[LAK with a full core hole on r²SCAN geometries] amorphous Ga-Zn-O with Ga:Zn = 1:5, O atom (of those within 4 Å) whose 1s level changes most at an O vacancy (charge +2) (remark: such values missed their lab check; a learned potential made the glass; some sites include a lasting rearrangement of the glass): ⟨E_onset⟩ of the O K edge (mean of 3 sites coordinated to 3 Zn, σ_abs = 0.25 Mb, broadening 1 eV, aligned to exp. ZnO peak) = 531.11 eV, ⟨E_onset⟩ of the O K edge (mean of 7 sites coordinated to 4 Zn, σ_abs = 0.25 Mb, broadening 1 eV, aligned to exp. ZnO peak) = 531.78 eV, normalized first moment of the O K-edge absorption spectrum over 528–548 eV (1 eV broadening, calibrated to the measured ZnO peak, 29-site average) = 538.59 eV, O K-edge absorption centroid (528–548 eV, 1 eV broadening, calibrated to the measured ZnO peak, minimum over 29 sites) = 538.25 eV, O K-edge absorption centroid (528–548 eV, 1 eV broadening, calibrated to the measured ZnO peak, maximum over 29 sites) = 538.99 eV, 1-standard-deviation spread in the center of gravity of the O K-edge absorption spectrum over 29 sites = 0.18 eV
[LAK + defect scattering theory] Ni2Al3 (P-3m1, no. 164), F at a vacancy of Ni near Ni on Al's site, replacing one 1a Al atom (remark: not checked against measurements): average residual resistivity per at.% over crystal directions, dilute limit = 40.9 μΩ cm per at.%
[ωB97M-V/SMD//B3LYP-D4] second intermediate in the aqueous oxidation of the Si-H bond of Si(OH)-H on an edge of a ten-atom cage cut from silicon and capped with H, as on a (100) face (a cluster model of silicon) by H2O2 with HCl, 3 further explicit waters, etchant at 1 mol/L, its parts already together, multistep oxidation; at this point: adduct: Si-H WBO (bond to leaving group) = 0.92, charge of the central Si in Knizia's intrinsic atomic orbital scheme = 0.66 e, q_IAO(leaving H) = -0.13 e
[r²SCAN+rVV10] bare Ir(111) slab, surface Ir atom (bonded to 9 Ir, and to O of the adsorbate; 0.1 Å above the adsorbate-free surface's top heavy atom) beside the adsorbed product of the step AlMe2(OiPr) → AlMe(OiPr)* + Me*, surface coverage 0.98 nm⁻² (remark: the product may have lower forms): minimum bond distance r_min(Ir–Ir) = 2.69 Å, upper end of the Ir–Ir bond-length range = 2.79 Å, surface–adsorbate Ir–O bond length = 2.13 Å
[PBE0-D3(BJ)/SMD//B3LYP-D4] aqueous cleavage of the Si-B bond of SiH2(OH)-BH3⁻ (a cluster model of boron-doped silicon) by HF2⁻ with NH4⁺, adduct-free direct pathway, 1 M etchant as a preformed complex, 3 added explicit waters (remark: this method missed its lab check): largest free energy barrier at 25 °C measured from the reactants or any preceding minimum = 83.4 kJ/mol, decadic logarithm of the Eyring–Polanyi rate per bond in s⁻¹ at 25 °C with the pre-formed etchant complex at 1 mol dm⁻³ = -1.8
[r²SCAN on HSE06 geometries] ferroelectric orthorhombic hafnium dioxide, C(O)–Sc(Hf) center, charge 0, spin 1/2, on the O site with 3 Hf at a mean 2.10 Å, about C1 symmetry, nucleus: Hf with 6 O at 2.08 to 2.31 Å and 1 C at 2.35 Å, 2.35 Å from the atom with the most spin (remark: this charge is never the stable one; the electron may be partly the host's own; the isotropic part lacks core polarization): A_iso(¹⁷⁷Hf) = 99.5 MHz, dipolar ¹⁷⁷Hf hyperfine coupling constant T (A∥ = a_iso + 2T) = 7.40 MHz
[optB86b-vdW on r²SCAN geometries] zirconium disilicide (Cmcm, no. 63), Au(Zr), rich limits from the elemental reference phases or the onset of spontaneous vacancy formation, neglecting secondary compound phases (remark: not checked against measurements): defect formation energy of dissolved Au, Zr-rich chemical potentials, bulk Au reference = 3.96 eV, defect formation energy of dissolved Au, Si-rich chemical potentials, bulk Au reference = 1.95 eV
[RPBE + transition-state theory with r²SCAN vibrations] Al6Re (Cmcm), 0.2 at.% excess Re (remark: the same calculation in r2SCAN missed its lab check on diffusion in compounds; a lower path may exist): Ea of Re net-transport diffusivity (not tracer) at 300 °C, ∥ c = 2.82 eV, log10 D_Re (cm²/s) at 100 °C, ∥ c, net transport, not tracer = -39.7, log10 D_Re (cm²/s) at 300 °C, ∥ c, net transport, not tracer = -26.4, log10 D_Re (cm²/s) at 400 °C, ∥ c, net transport, not tracer = -22.8
[BEEF-vdW on rescaled rev-vdW-DF2 geometries] substitutional B at the Ni site 4.3 Å below the Al-terminated NiAl(100) surface (remark: the same calculation in rev-vdW-DF2 missed its lab check on pure metals; the clean slab may be magnetic): substitution energy of B for Ni (B referenced to gas-phase BH3 minus 3/2 H2, Ni to ferromagnetic bulk Ni) = 1.97 eV
[HSE06 on r²SCAN geometries] non-crystalline Ga2O3, O atom (bonded to 3 Ga; 2.83 Å from the defect) at an O vacancy with one H 2.9 Å away (charge -1; as H on metal; the missing O was bonded to 3 Ga; the metals nearest to the vacant site are Ga at 1.3 Å, Ga at 1.6 Å, Ga at 2.6 Å, Ga at 3.5 Å and Ga at 3.5 Å) (remark: such values missed their lab check; a learned potential made the glass; metals trap two of the electrons): oxygen-17 quadrupolar coupling C_Q = 5.55 MHz
[r²SCAN] Ti2AlC (P63/mmc, no. 194), Sn(Ti) (remark: not checked against measurements): Sn impurity formation energy, referenced to bulk Sn and bulk Ti = 3.53 eV
[binary-encounter-Bethe (BEB) theory on G0W0 levels//ωB97X-D3(BJ)] gaseous AlBr3(thf), name: tribromo(tetrahydrofuran)aluminium (remark: not checked against measurements): total electron-impact ionization cross section Q_ion(100 eV) = 26.2 Å², total electron-impact ionization cross section Q_ion(200 eV) = 20.1 Å², total electron-impact ionization cross section Q_ion(500 eV) = 11.5 Å², total electron-impact ionization cross section Q_ion(1000 eV) = 6.88 Å²
[HSE] theta-aluminium oxide (C2/m, no. 12), Hf(Al)–Hf(Al) center, charge +1, spin 1/2, on the Al site with 6 O at a mean 1.93 Å and the Al site with 6 O at a mean 1.93 Å, about Cs symmetry, nucleus: Al with 6 O at 1.84 to 2.01 Å, 3.01 Å from the atom with the most spin, mean of 2 alike (remark: the isotropic part lacks core polarization): ²⁷Al principal hyperfine constant Aii (smallest in magnitude) = 12.1 MHz, principal ²⁷Al hyperfine coupling of second-largest magnitude = 12.2 MHz, aluminum-27 A-tensor principal value with the largest magnitude = 13.8 MHz
[rev-vdW-DF2] WGe2N4 homobilayer, layers parallel, sliding from AbBcBbA BcCaCcB into AbBcBbA CaAbAaC stacking, stacking notation starts at the bottom, capitals mark anions (remark: not checked against measurements): a (fixed at the monolayer value) = 3.012 Å, electrostatic potential step change (top − bottom, in vacuum) = -218.3 mV, out-of-plane 2D switchable polarisation (magnitude of ΔPz/2) = 0.966 pC/m, maximum lateral force per unit area during interlayer sliding = 523 MPa, monolayer 2D elastic constant C11 = 461.5 N/m, monolayer 2D elastic constant C12 = 140.7 N/m
[ωB97X-D3(BJ)] TS of the protolysis Sn(CH3O)2(CH3)2(g) + CH3OH(g) → Sn(CH3O)3(CH3)(g) + CH4(g), along the singlet reaction coordinate: modulus of the imaginary frequency ω‡ = 1333 cm⁻¹, Hirshfeld charge of the first reactant fragment = -0.01 e
[HSE06 on r²SCAN geometries] Si3Ge (P-4m2) with Zn on 6.25% of the Ge sites (7.5×10²⁰ cm⁻³), ordered alloy, periodic array of neutral dopants, at the undoped r2SCAN lattice, no spin-orbit coupling (remark: not checked against measurements): no. of itinerant holes per dopant atom = 2, theoretical intrinsic band gap of the host material = 0.907 eV
[rev-vdW-DF2 with HSE06 band edges] ordered In0.5Al0.5P (P-4m2, no. 115), K(In), μi = μi(pure element) for every species (remark: not checked against measurements): defect formation enthalpy with the Fermi energy at midgap = 2.74 eV, q minimizing the formation energy E_f(q) at EF = Eg/2 above the VBM = -1 e
[DD-PBE0 on r²SCAN geometries] interstitial Ir in amorphous Zr2Al2O7, q = 0, cell-to-cell mean (remark: not checked against measurements; a learned potential made the glass): Em (10 Å, from lowest-energy site) = 2.32 eV
[rev-vdW-DF2//r²SCAN+rVV10] (110) MgF2 surface, ligand transfer F* + AlCl(CH3)2 → Cl* + AlF(CH3)2, which hands Cl to a top Mg atom (originally bonded to 5 F), lateral cell area of 1.58 nm² (remark: not checked against measurements): adsorption energy before reaction (negative if bound) = -1.68 eV
[r²SCAN] Ti diffusion along the Σ7 (0001) twist grain boundary in hcp Ru (remark: this method missed its lab check): migration energy of the Ti–vacancy pair on Ru sites along [3-1-20] = 1.96 eV, migration energy of the Ti–vacancy pair on Ru sites along [-15-40] = 1.96 eV
[r²SCAN+rVV10] monoclinic HfO2 (space group P21/c) in which lanthanum substitutes for 12.5% of the cations, filling one by one consecutive cation layers normal to b of the polar phase, and 3.12% of the oxygen sites are left empty to compensate, Hf28La4O62 cell at its equilibrium lattice parameters: effective coordination number of lanthanum = 6.2, mean bond distance of La to its bonded neighbours = 2.383 Å, effective coordination number of hafnium = 6.5, mean bond distance of Hf to its bonded neighbours = 2.122 Å, effective coordination number of oxygen = 3.3, mean bond distance of O to its bonded neighbours = 2.137 Å
[HSE] N_Si close to the Si4O5N2–Si(001) interface, z = 3.9 Å into Si, with z = 0 at interface 1 (remark: one site in one model; shallow levels aren't counted): stable defect charge at EF − EV = 0, with EV that of Si = 1 e, q(EF = EC), Si = -1 e
[HSE] wurtzite beryllia (P63mc, no. 186), diffusion of interstitial Pt, path: the lowest for long-range travel within one plane, charge 0 (remark: not checked against measurements): migration barrier Em = 1.13 eV
[r²SCAN molecular dynamics] carborundum (P63mc, no. 186), carbon recoil atom, 4H, one of the inequivalent sites, 4 bonds to Si, 192-atom cell, T = 0 K, recoil ~3° off [000-1], 3° off the vector to a bonded neighbor, impact parameter b = 0.1 Å for Si lying 1.9 Å ahead, E_PKA = 97.2 eV, single run: kinetic energy of the primary knock-on atom at 271.62 fs = 0.50 eV, kinetic energy of the primary knock-on atom at 404.99 fs = 0.88 eV
[optB86b-vdW on r²SCAN geometries] hafnium metal (P63/mmc, no. 194), diffusion of interstitial Be (remark: the same calculation in r2SCAN missed its lab check): E_saddle,max − E_sub = 1.80 eV
[r²SCAN] missing O atom with H added, near the boundary of amorphous HfO2 on amorphous SiO2, in the amorphous SiO2, 0.8 Å away from interface 1 (remark: one site in one model; includes a wider rearrangement of the stack; not checked against measurements): Eb(H) at constant q = -1 (vs. free H atom, Eb > 0 means bound) = 4.26 eV, H binding energy with EF at the conduction band edge of a-HfO2 (free-atom reference, positive = bound) = 3.04 eV
[optB88-vdW//rev-vdW-DF2] SiH3Cl(a) → SiH3(a) + Cl(a) on Si-terminated TaSi2(10-12) predosed to a coverage of 7.9 Br atoms/nm², simulation cell of 1.53 nm² in the surface plane (remark: the same calculation in rev-vdW-DF2 missed its lab check on clean surfaces' barriers; the layer has a lower arrangement that the search missed; the surface itself rearranges; the layer rearranges into a higher form than its reference, and a lower one may exist; may include a further rebuilding of the surface): ETS relative to the gas-phase reactant = 1.76 eV
[r²SCAN with semicore states] amorphous In-Zn-O with In:Zn = 1:1, In atom (bonded to 5 O at 2.09 to 2.19 Å), undefected host, quenched structure no. 6 (remark: such values missed their lab check, which had only other elements; a learned potential made the glass): quadrupole coupling constant C_Q of ¹¹⁵In = 352 MHz
[rev-vdW-DF2//r²SCAN+rVV10] H-covered InN(0001), reaction AlCH3(g) + H* → AlH(CH3)* (insertion in a surface bond) at a surface In atom, H on three top atoms in four, 1.30 nm² cell (remark: not checked against measurements; a carrier lies partly on the slab's underside): transition-state energy relative to the adsorbed state = 0.55 eV, ΔETS with reactants at infinite separation as reference = -1.81 eV, activation energy of the reverse reaction = 0.49 eV
[LAK on r²SCAN geometries] a-InGaZnO (In:Ga:Zn = 1:1:2), O atom (bonded to 1 Ga and 2 Zn; 3.74 Å from the defect) at an O vacancy holding two H (charge +2; as one H on metal and a hydroxyl; the missing O was bonded to 1 Ga and 2 Zn; nearest metals Ga at 1.9 Å, Zn at 2.0 Å, Zn at 2.5 Å, Ga at 3.3 Å and Zn at 3.4 Å) (remark: such values missed their lab check; a learned potential made the glass): oxygen-17 quadrupolar coupling C_Q = 2.74 MHz
[r²SCAN+rVV10] slab of Pca2_1 HfO2(111) in contact on both sides with the (111) surface of short-circuited chromium electrodes, 6-cation-layer film, bcc-Cr strained to the film lattice, abrupt monodomain model, polarization referenced to the cubic fluorite phase (remark: not checked against measurements; the electrode is strained by up to 5.6%; sensitive to spin): electric field in the film perpendicular to the interfaces (positive in the polarisation direction) = 3.2 MV/cm
[HSE] H_O in a-InGaSnZnO (In:Ga:Sn:Zn = 2:1:1:2), site mean (remark: a learned potential made the glass; not checked against measurements; leaves out levels buried in the valence band, so may be too shallow; some of its traps are shallow in r2SCAN, and may ionise in a larger cell): ε_def − E_CBM (occupied Kohn-Sham level), q = -1 = -0.75 eV